Computed values

PET-OMat-S (machine-learned potential) gives Bi substituting for Te (site 1 of 2) in Zn3SSeTe in No. 6 (1 in every 4 substituted) a substitution energy E_sub of 1.9 eV.

DFT-r2SCAN gives Mg substituting for Ag in Al2Ag3Sr in No. 191 (1 in every 18 substituted) a substitution energy E_sub of 0.2 eV.

DFT-r2SCAN gives In substituting for Zn in chalcopyrite ZnSiAs2 in No. 122 (1 in every 8 substituted) a substitution energy E_sub of 1.4 eV.

DFT (LDA) gives Ti substituting for In in InCd2AgS4 in No. 121 (1 in every 5 substituted) (remark: doubtful: it includes the strain energy of another functional's geometry) a substitution energy E_sub of -1.1 eV.

SCAN+rVV10 gives P substituting for Te (next to 2 Ac, 3 Na and 1 Sb) in AcNa2SbTe4 in No. 10 (1 in every 16 substituted) (remark: doubtful: it includes the strain energy of another functional's geometry) a substitution energy E_sub of 1.9 eV.

DFT-r2SCAN gives Ga substituting for In in chalcopyrite InCuTe2 (1 in every 8 substituted) a substitution energy E_sub of 0.2 eV.

DFT-PBEsol predicts that W substituting for Mo in monoclinic Mo2HfO8 in No. 15 (1 in every 8 substituted) (remark: doubtful: the cell isn't fully relaxed) has a substitution energy E_sub of -0.7 eV.

SevenNet-0 (machine-learned potential) predicts that P substituting for N in Sr3NBi in No. 194 (1 in every 6 substituted) has a substitution energy E_sub of 0.2 eV.

DFT (LDA) predicts that Bi substituting for Ti in Ti2SnS6 in P-31m (1 in 6) (remark: doubtful: it includes the strain energy of another functional's geometry) has a substitution energy E_sub of 4.3 eV.

r2SCAN+D3(BJ) predicts that Cd substituting for Ta (site 1 of 2) in 4Hc-TaSe2 in No. 186 (1 in every 12 substituted) has a substitution energy E_sub of 3.0 eV.

DFT-HSE06 gives Br substituting for Cl in CsClF2 in No. 12 (1 in every 8 substituted) a substitution energy E_sub of -0.5 eV.

DFT-HSE06 predicts that Zn substituting for Al in HfRhAl in Pnma (1 in 8) has a substitution energy E_sub of 0.8 eV.

r2SCAN+SOC gives Li substituting for Zn in Zr3IrRhAuZn3 in P3 (1 in 9) (remark: doubtful: it includes the strain energy of another functional's geometry) a substitution energy E_sub of 0.5 eV.

DFT-r2SCAN gives Zn substituting for Cu in orthorhombic CuGeO3 in Pmma (1 in 6) (remark: not the ground state; doubtful: it includes the strain energy of another functional's geometry) a substitution energy E_sub of -1.7 eV.

DFT-r2SCAN gives Tl substituting for In in InBiTe2 in R3m (1 in 7) a substitution energy E_sub of -0.3 eV.

DFT-PBEsol predicts that Ta substituting for vanadium in VNbS5 in No. 11 (1 in every 4 substituted) (remark: doubtful: it includes the strain energy of another functional's geometry) has a substitution energy E_sub of -0.3 eV.